TaNb2W8 in C2/m was studied in DFT-r2SCAN, where its average distance from W to its 8 nearest neighbors equals 2.765 Å.
intermetallic V2WFe4Ga in Pmmm was studied in DFT-r2SCAN (remark: doubtful), where its average distance from W to its 8 nearest neighbors equals 2.579 Å.
Within DFT-r2SCAN, molybdenum tungsten manganese silicide (MoW2Mn6Si3) in C2/m is found to have an average distance from W to its 8 nearest neighbors of 2.493 Å and an average distance from Mo to its 8 nearest neighbors of 2.492 Å.